{"formula": "interstitial H at the coincidence interface of Si-terminated NiSi2(111) with O-terminated α-quartz SiO2(0001)", "case": "one solute atom per 0.88 nm², with SiO₂ strained 2.4% and 2.4% to fit a 7:4 surface-cell match at 19.1° rotation", "xc": "RPBE", "remark": "not checked against measurements; an idealized interface, with no sites tried inside the SiO2; the partner has distorted", "E_seg at the most stable site, relative to a bulk NiSi₂ interstitial site (negative = bound) [eV]": -1.81}